Computed values

| Compound | Symmetry | Method | Result |
|---|---|---|---|
| ZrPdAuIn | F-43m | optB88-vdW | elastic constant C44 61.37 GPa; Poisson's ratio (Hill average) 0.396 |
| trigonal InMnGaF<sub>6</sub> | No. 149 | LDA | elastic constant C44 13.85 GPa; largest spin moment on one atom 4.407 μB; magnetocrystalline anisotropy (positive for an easy axis) 0.001 meV/atom; magnetocrystalline anisotropy per volume (positive for an easy axis) 0.015 MJ/m³; orbital moment of the most magnetic element 0.004 μB; Poisson's ratio (Hill average) 0.379 |